DFT results

Calculations on the transition state for gas-phase ligand exchange between MoF$_{5}$ and SiCl$_{4}$ to give MoClF$_{4}$ and SiCl$_{3}$F (on the doublet surface) with ωB97X-D3(BJ) yield a breaking Mo–F bond length of 2.10 Å, a Mayer bond order of the scissile molybdenum–fluorine bond of 0.32, a breaking Si–Cl bond length of 2.39 Å, a Mayer bond order of the scissile silicon–chlorine bond of 0.58, a Mo-Cl distance (forming bond) of 2.42 Å and a Mayer bond order of the incipient Mo···Cl bond of 0.72.
Calculations on the reaction of MoO$_{2}$F$_{2}$ with H$_{2}$O$_{2}$ to form MoO$_{2}$(OOH)F and HF in the gas phase with ωB97X-D3(BJ) yield a reacting Mo-F bond length in reactant 1 of 1.84 Å, a Mayer bond order of the first reactant's reacting molybdenum–fluorine bond of 0.82, a Mo Hirshfeld charge (first reactant) of 1.10 e, a bond distance d(H–O) (reactant 2, reacting bond) of 0.97 Å and a Mayer bond order of the reacting H-O bond in the second reactant of 0.98.
With ωB97X-D3(BJ), we obtain for the transition state of the gas-phase ligand exchange MoF5 + SiH2I2 → MoF4I + SiH2FI (doublet path) a breaking Mo–F bond length of 2.10 Å, a Mayer bond order of the scissile molybdenum–fluorine bond of 0.34, a breaking Si–I bond length of 2.76 Å, a Mayer bond order of the scissile silicon–iodine bond of 0.59, a Mo-I distance (forming bond) of 2.72 Å and a Mayer bond order of the incipient Mo···I bond of 0.85.
With ωB97X-D3(BJ), we obtain for the transition state of the gas-phase protolysis MoOF4 + H2O2 → MoO(OOH)F3 + HF (singlet path) a breaking Mo–F bond length of 2.20 Å, a Mayer bond order of the scissile molybdenum–fluorine bond of 0.42, a breaking H–O bond length of 1.19 Å, a Mayer bond order of the scissile hydrogen–oxygen bond of 0.49, a Mo-O distance (forming bond) of 2.11 Å and a Mayer bond order of the incipient Mo···O bond of 0.61.